{"compound": "C15 TaV2", "space_group": "Fd-3m", "method": "RPBE", "spin moment of Ta [μB]": 0.00, "spin moment of V [μB]": 0.00}
{"compound": "monoclinic TaCl₃ (tantalum chloride)", "space_group": "C2/m, No. 12", "method": "rev-vdW-DF2", "spin moment of Ta [μB]": 0.00}
{"compound": "hexagonal Laves phase TaFe₂", "method": "DFT-LDA", "spin moment of Ta [μB]": 0.04, "spin moment of Fe [μB]": 0.31}